Simulation summary

We ran rev-vdW-DF2 on SiH3Cl adsorbate on RhSi(011) in the MnP structure type (axis setting b < a < c), Si-terminated and precovered with 10.1 F atoms per nm² (simulation cell of 1.58 nm² in the surface plane) (remark: the surface itself rearranges; the layer rearranges into a lower form than its reference; an adsorbed state may be short-lived; the layer has a lower arrangement that the search missed; may include a further rebuilding of the surface) and found that its shortest Cl-Rh distance (adsorbate Cl, surface Rh) is 2.72 Å, its Si–H bond distance in the adsorbate is 1.48 Å and its Si–Cl bond distance in the adsorbate is 2.13 Å. When the gas-phase protolysis Pt(CH3)2(CO)2 + N2H4 → Pt(NH2NH)(CH3)(CO)2 + CH4 is calculated with ωB97X-D3(BJ), the Pt-N bond length in the first product (bond formed by the reaction) is 1.97 Å, the Mayer bond order (MBO) of the newly formed Pt–N bond in the first product is 0.86, the Hirshfeld charge q(Pt) in the first product is 0.30 e, the new H–C bond length in the second product is 1.10 Å and the Mayer bond order of the new H-C bond in the second product is 1.00.